formula, system, method, remark, result
"cyclohexa-1,3-diene on the Ru(10-11) surface", "0.93 nm² cell, chd: 1,3-cyclohexadiene", rev-vdW-DF2, not checked against measurements; at best metastable in rev-vdW-DF2, mean adsorption energy per adsorbate (negative if bound) (1.1 per nm²) -2.73 eV
adlayer of COD on Rh(211), "1.07 nm² cell, cod: 1,5-cyclooctadiene", rev-vdW-DF2, not checked against measurements, mean adsorption energy per adsorbate (negative if bound) (0.9 per nm²) -2.73 eV; mean adsorption energy per adsorbate (negative if bound) (1.9 per nm²) -2.51 eV; mean adsorption energy per adsorbate (negative if bound) (2.8 per nm²) -2.08 eV
layer of adsorbed C6H6 on silicon-terminated TiSi2 (111) with the C54 structure (Strukturbericht), 1.82 nm² cell, RPBE//rev-vdW-DF2, "not checked against measurements; a forced packing, past saturation", mean adsorption energy per adsorbate (negative if bound) (4.4 per nm²) 2.48 eV
an adlayer of NO on Co/Si-terminated CoSi2(110), 1.21 nm² cell, optB88-vdW//rev-vdW-DF2, not checked against measurements; the surface itself rearranges, mean adsorption energy per adsorbate (negative if bound) (10.7 per nm²) -1.97 eV; mean adsorption energy per adsorbate (negative if bound) (11.5 per nm²) -1.81 eV
Mo(110) slab with a CO adsorbate layer, 1.12 nm² cell, RPBE//rev-vdW-DF2, -, mean adsorption energy per adsorbate (negative if bound) (12.5 per nm²) -1.12 eV; mean adsorption energy per adsorbate (negative if bound) (14.3 per nm²) -1.00 eV
NO adlayer on the Si-terminated (10-11) surface of hexagonal MoSi2, 1.07 nm² cell, RPBE//rev-vdW-DF2, not checked against measurements, mean adsorption energy per adsorbate (negative if bound) (1.9 per nm²) -1.59 eV; mean adsorption energy per adsorbate (negative if bound) (2.8 per nm²) -1.50 eV
an adlayer of CH2CHCHCH2 on Ir(211), 1.09 nm² cell, rev-vdW-DF2, -, mean adsorption energy per adsorbate (negative if bound) (0.9 per nm²) -3.38 eV; mean adsorption energy per adsorbate (negative if bound) (1.8 per nm²) -3.33 eV; mean adsorption energy per adsorbate (negative if bound) (2.7 per nm²) -2.91 eV; mean adsorption energy per adsorbate (negative if bound) (3.7 per nm²) -2.44 eV
adlayer of cod on Al-terminated θ-CuAl2(001), "1.46 nm² cell, cod: 1,5-cyclooctadiene", RPBE//rev-vdW-DF2, "not checked against measurements; a forced packing, past saturation", mean adsorption energy per adsorbate (negative if bound) (3.4 per nm²) 0.64 eV; mean adsorption energy per adsorbate (negative if bound) (5.5 per nm²) 4.57 eV